First-principles data

r²SCAN run on Y₈SiTe₃Se₃ (R3̄m) finished: D(E) averaged from about 0.4 eV below to about 0.4 eV above EF = 0.429 states/eV per atom
HSE06 run on MgZrPt₂ (Cmcm) finished: D(E) averaged from about 0.4 eV below to about 0.4 eV above EF = 0.461 states/eV per atom
PBEsol run on CrB-type MnB, point defect Lu_Mn, 25% Lu-doped finished: D(E) averaged from about 0.4 eV below to about 0.4 eV above EF = 0.578 states/eV per atom, spin polarisation near the Fermi level = 12.58 %, total magnetization of the cell = 3.614 μB, max. atomic spin moment ms = 1.322 μB
PBEsol run on HfRh4NiZn2 (P4/mmm) finished: D(E) averaged from about 0.4 eV below to about 0.4 eV above EF = 0.722 states/eV per atom, spin polarisation near the Fermi level = -26.90 %, max. atomic spin moment ms = 0.876 μB
SCAN+rVV10 run on Fe₅Al₈ (I4̄3m), point defect Sn_Al (11-fold site), substituted fraction x = 1/16 finished: D(E) averaged from about 0.4 eV below to about 0.4 eV above EF = 0.386 states/eV per atom, spin polarisation near the Fermi level = -21.67 %, total magnetization of the cell = 17.27 μB, max. atomic spin moment ms = 2.364 μB
PBEsol run on ZrNbMo (Imma) finished: D(E) averaged from about 0.4 eV below to about 0.4 eV above EF = 1.038 states/eV per atom
r²SCAN run on Ti₃Nb₂CN₄ (I4mm), point defect Vac_N× (site 2 of 4), 50-atom supercell finished: D(E) averaged from about 0.4 eV below to about 0.4 eV above EF = 0.393 states/eV per atom
PBEsol run on Pt3Ag2 (P1), Pb substituting for Ag (site 3 of 4), 1 in 12 finished: D(E) averaged from about 0.4 eV below to about 0.4 eV above EF = 0.770 states/eV per atom
WC run on tetragonal YC₂ (I4/mmm), point defect S_C, 3.12% S-doped finished: D(E) averaged from about 0.4 eV below to about 0.4 eV above EF = 0.266 states/eV per atom
r²SCAN run on IrPdZnSn (I-4m2) finished: D(E) averaged from about 0.4 eV below to about 0.4 eV above EF = 0.334 states/eV per atom
PBEsol run on Ti₂CoPdGe₂ (Amm2), point defect Cu_Co (next to 4 Ge, 2 Pd and 6 Ti), substituted fraction x = 1/6 finished: D(E) averaged from about 0.4 eV below to about 0.4 eV above EF = 0.761 states/eV per atom, spin polarisation near the Fermi level = -3.09 %, total magnetization of the cell = 3.121 μB, max. atomic spin moment ms = 0.546 μB
BEEF-vdW run on L21 MnCo₂Sn, point defect Pb_Mn, substituted fraction x = 1/8 finished: D(E) averaged from about 0.4 eV below to about 0.4 eV above EF = 0.414 states/eV per atom, spin polarisation near the Fermi level = 42.08 %, total magnetization of the cell = 37.18 μB, max. atomic spin moment ms = 3.261 μB
HSE06 run on Zr6IrSb2 (P31m) finished: D(E) averaged from about 0.4 eV below to about 0.4 eV above EF = 0.556 states/eV per atom
HSE12 run on Sc₈PdCu₂ (C2/m) finished: D(E) averaged from about 0.4 eV below to about 0.4 eV above EF = 0.513 states/eV per atom
r2SCAN+D3(BJ) run on WVS₃Se (P3m1) finished: D(E) averaged from about 0.4 eV below to about 0.4 eV above EF = 0.180 states/eV per atom, spin polarisation near the Fermi level = -48.05 %, max. atomic spin moment ms = 0.972 μB
r²SCAN run on Hf₆Fe₅Rh (C2/m) finished: D(E) averaged from about 0.4 eV below to about 0.4 eV above EF = 0.483 states/eV per atom, spin polarisation near the Fermi level = 42.91 %, max. atomic spin moment ms = 0.888 μB